Computed values

BiIn4SnS8 (R3m, #160) was studied in r2SCAN+rVV10, where its partial DOS of Bi 6s states at EF per eV and Bi atom equals 0.001, its partial DOS of Bi 6p states at EF per eV and Bi atom equals 0.014, its partial DOS of In 5s states at EF per eV and In atom equals 0.21, its partial DOS of In 5p states at EF per eV and In atom equals 0.082, its partial DOS of Sn 5s states at EF per eV and Sn atom equals 0.008 and its partial DOS of Sn 5p states at EF per eV and Sn atom equals 0.12.